{"compound": "CuHgTeBr(001) surface", "space_group": "Pmma, no. 51", "method": "r2SCAN meta-GGA", "surface energy [J/m2]": 0.13}
{"compound": "B4AsP3(10-10) surface", "space_group": "P63mc, no. 186", "method": "r²SCAN+rVV10", "ionization energy [eV]": 5.07}
{"compound": "HgZn15", "space_group": "P-6m2, no. 187", "method": "r²SCAN+rVV10", "volume [Å³/atom]": 14.8}
{"compound": "NiPtO3", "space_group": "P21/c", "system": "(001) surface", "method": "the study of adsorption in HSE06 (starting from r²SCAN's structures)", "adsorption energy of NH3 by HSE06 [eV]": -2.35}
{"compound": "YScN2", "space_group": "R-3m, no. 166", "system": "neutral Sc vacancy (V_Sc)", "method": "r2SCAN meta-GGA", "remark": "unsure", "change of the net moment by a vacancy [μB]": 0.00}
{"compound": "PtAg2F", "space_group": "R3m", "method": "r2SCAN meta-GGA", "net moment [μB/atom]": 0.00}
{"compound": "CaH3IO6", "space_group": "R3, no. 146", "method": "HSE06 hybrid DFT", "calculated band gap [eV]": 4.77}
{"compound": "CsZnAmS3", "space_group": "Cmcm, no. 63", "method": "r2SCAN meta-GGA", "energy of formation [eV/atom]": -1.58}
{"compound": "diiron arsenide (Fe2As)", "space_group": "P-62m, no. 189", "method": "OFR2", "largest atomic moment [μB]": 2.35, "magnetisation [T]": 0.99, "size of the spin polarisation at Fermi level [%]": 66, "lead of parallel spins over the best other order [meV per magnetic atom]": 37, "measured": "Fe2As (Cu2Sb type, P4/nmm): ordered moment = 2.05 μB (for Fe, M(II) site)"}
{"compound": "TiW7Si13N28", "space_group": "R3, no. 146", "system": "neutral N vacancy (V_N), N-rich", "method": "r2SCAN meta-GGA", "defect formation energy [eV]": 3.11}
{"compound": "niobium oxyphosphate (NbO(PO4))", "space_group": "P212121, no. 19", "method": "r²SCAN+rVV10", "energy of formation [eV/atom]": -2.72}
{"compound": "ZnBeSe2", "space_group": "Pmn21, no. 31", "method": "r2SCAN meta-GGA", "bulk modulus [GPa]": 71}